First-principles data

r²SCAN+rVV10 predicts that diboron trioxide-I (treated as non-magnetic) has a computed band gap of 7.38 eV. When B2O3 (α, hexagonal, P3121) is measured, the band gap is 9.0 eV. HSE06 gives CoF4 (I41md) a computed band gap of 3.18 eV. r2SCAN gives ThScMn4 (Cmc21) a shear modulus of 52 GPa and a Young's modulus of 121 GPa. r²SCAN+U predicts that CoSnF8 (P-1) has a largest atomic moment of 2.28 μB, a magnetisation of 0.00 T and a lead of parallel spins over the best other order of -1 meV per magnetic atom. constrained RPA (on PBEsol's bands without spin) gives TcCl3 (C2/m) a repulsion U in the frontier d bands by constrained RPA of 2.8 eV, a Hund's coupling J in the frontier d bands by constrained RPA of 0.26 eV, a ratio U/W of the frontier d bands by constrained RPA of 0.59 and a ratio of the cost of moving an electron between two ions to its orbitals' spread by hopping of 0.56. r2SCAN gives Rb2PdI4 (I4/mmm) a volume of 46.5 Å³/atom. r2SCAN gives GdCr2B6 (Immm) a shear modulus of 191 GPa and a Young's modulus of 452 GPa. r²SCAN+rVV10 gives CuCrZrSe4 (Imma) a volume of 21.6 Å³/atom. r²SCAN+U gives FeAl2O3(AsO4) (Cm) a formation energy of -2.35 eV/atom. PBE gives CsK2 (P63/mmc) a formation energy of -0.01 eV/atom. r²SCAN+rVV10 predicts that LiGdCuBr5 (I-4) has a largest atomic moment of 6.97 μB, a magnetisation of 0.00 T and a lead of parallel spins over the best other order of -1 meV per magnetic atom. r2SCAN predicts that Fe6CoRh (I4/mmm) has a net magnetic moment of 2.42 μB/atom. r²SCAN+U+rVV10 predicts that TlFeCl4 (P21/m) has a volume of 27.7 Å³/atom. r2SCAN predicts that NaBi(SO4)2 (C2/m) has a density of 4.11 g/cm³, an energy above competing phases of 32 meV/atom and a cohesive energy of 4.28 eV/atom. r2SCAN predicts that WRhB3 (P63mc) has a formation energy of -0.23 eV/atom. PBE predicts that EuNi2Si2 (I4/mmm) has a shear modulus of 60 GPa and a Young's modulus of 151 GPa. r2SCAN predicts that YbMoO4Cl (C2/m) has a largest atomic moment of 0.91 μB, a magnetisation of 0.10 T and a lead of parallel spins over the best other order of 0.0 meV per magnetic atom. r2SCAN predicts that Rb2PtSbAs (Pnma) has a formation energy of -0.60 eV/atom. HSEsol gives RbBiHf2O6 (R3) a computed least direct gap of 5.09 eV and an energy above competing phases of 28 meV/atom. PBE predicts that Ta5W3Mo4N4 (P4mm) has a density of 14.58 g/cm³, an energy above competing phases of 17 meV/atom, a cohesive energy of 7.59 eV/atom and a states at Fermi level of 0.29 per eV per atom. PBE linear response, Monte Carlo predicts that Fe2CoRh (Fm-3m) (transition: Curie) has a Curie temperature by linear response of 1323 K. r2SCAN predicts that TiFe6Ga6 (P6/mmm) has a volume of 13.7 Å³/atom. r2SCAN gives VIr2Be (Fm-3m) a net magnetic moment of 0.25 μB/atom. HSE06 gives RbCuCl2 (C2/c) a computed least direct gap of 3.84 eV.